crystal  system  method  remark  result
additional F atom in a-TaC  single cell, lowest-energy site, Ta neighbors at 2.08, 2.34 and 2.40 Å, no ZPE  RPBE on rescaled r2SCAN geometries  not checked against measurements; a site's energy may be too low, if the glass itself settled; a most stable site has a host atom moved to another place, and a lower one may have been missed; a learned potential made the glass  solution energy at the most stable site (per atom, from F2 gas) -3.12 eV
additional He atom in a-TiN  average over simulation cells, zero-point energy not included  RPBE on rescaled r2SCAN geometries  not checked against measurements; a learned potential made the glass  solution energy at the most stable site (per atom, from He gas) 1.03 eV
additional H atom in a-W₃₆Si₁₄N₅₀  in one cell, at the most stable site, with nearby atoms N 1.03, Si 2.31, W 2.59 Å away, without zero-point energy  r2SCAN  not checked against measurements; a learned potential made the glass  solution energy at the most stable site (per atom, from H2 gas) -0.39 eV
additional Br atom in a-TaN  in one cell, at the most stable site, with nearby atoms Ta 2.63, Ta 2.70, Ta 2.70, N 2.72, N 2.76, N 2.95, N 2.99, Ta 3.12 Å away, without zero-point energy  r2SCAN  not checked against measurements; a site's energy may be too low, if the glass itself settled; a most stable site has a host atom moved to another place, and a lower one may have been missed; a learned potential made the glass  solution energy at the most stable site (per atom, from Br2 gas) -0.48 eV
additional Ar atom in a-TiSi  in one cell, at the most stable site, with nearby atoms Ti 2.58, Ti 2.60, Si 2.81, Si 2.83, Ti 3.15, Ti 3.25 Å away, without zero-point energy  RPBE on rescaled r2SCAN geometries  not checked against measurements; a site's energy may be too low, if the glass itself settled; a most stable site has a host atom moved to another place, and a lower one may have been missed; a learned potential made the glass  solution energy at the most stable site (per atom, from Ar gas) 4.09 eV
additional O atom in a-Ru₄₆W₂₈N₂₆  average over simulation cells, zero-point energy not included  r2SCAN  not checked against measurements; a site's energy may be too low, if the glass itself settled; a most stable site has a host atom moved to another place, and a lower one may have been missed; the glass itself settled at a site, which makes this unsure; a learned potential made the glass  solution energy at the most stable site (per atom, from triplet O2 gas) -2.34 eV
additional Br atom in a-W₂N  in one cell, at the most stable site, with nearby atoms W 2.47, W 2.57, W 2.72, N 2.81, W 3.11 Å away, without zero-point energy  PBEsol on rescaled r2SCAN geometries  not checked against measurements; the glass itself settled at a site, which makes this unsure; a most stable site has a host atom moved to another place, and a lower one may have been missed; a learned potential made the glass  solution energy at the most stable site (per atom, from Br2 gas) 0.19 eV
additional F atom in a-Ta₅₀N₃₂O₁₈  single model, ground-state site, neighbours Ta (2.13 Å), Ta (2.14 Å), N (2.46 Å), ZPE not included  PBEsol on rescaled r2SCAN geometries  not checked against measurements; a cell of the glass isn't fully settled; a learned potential made the glass  solution energy at the most stable site (per atom, from F2 gas) -4.61 eV